Calculated properties

## Ti2Nb3N5 (I4/mmm)
DFT (PBEsol) results
lowest optical phonon at the zone centre (negative if imaginary): 107.0 cm⁻¹

## In3Al2Sb5 (I-4m2), (100) surface, 6.8 Å film
r²SCAN+D3(BJ) results
ionization energy: 4.81 eV